Q: What does HISS give for the (11-20) surface of Zr3Ta2AlC2 [P3m1] (7.9 Å film)?
A: The work function φ is 3.18 eV.

Q: What does optB86b-vdW give for the (11-20) surface plane of Pb3SSe2 [P-3m1] (6.4 Å thick layer)?
A: The work function φ is 4.47 eV.